DFT-PBE predicts that the (100) surface of Pt2InAs (Pmn21) (7.4 Å film) (remark: doubtful: it includes the strain energy of another functional's geometry) has a surface energy of 0.97 J/m2.

PET-MAD-S 1.6+D3(BJ) (machine-learned potential) predicts that γ-LiAlO2(0 0 1) surface (7.8 Å thick film) has a surface energy of 2.05 J/m2.

MACE-MPA-0 (machine-learned potential) gives the (100) surface of NbWCr2N2 (P4/nmm) (9.0 Å film) a surface energy of 2.52 J/m2.

PBE+D3 predicts that beta-NaFeO2-type MgSiN2(1 0 0) surface (5.3 Å thick film) (remark: doubtful: it includes the strain energy of another functional's geometry) has a surface energy of 2.16 J/m2.

DFT-PBEsol gives GaAl4PSb4(11-20) surface (R3m, rhombohedral) (8.5 Å thick film) a surface energy of 0.58 J/m2.

DFT-PBEsol gives the (10-11) surface of Li3Bi (P63/mmc) (11.2 Å film) (remark: doubtful: it includes the strain energy of another functional's geometry) a surface energy of 0.66 J/m2.

DFT (LDA) gives MgZn4S5(11-20) surface (R3m, rhombohedral) (5.7 Å thick film) a surface energy of 0.68 J/m2.

PW91 gives B2 LiAg(1 1 0) surface (8.9 Å thick film) (remark: doubtful: it includes the strain energy of another functional's geometry) a surface energy of 0.65 J/m2.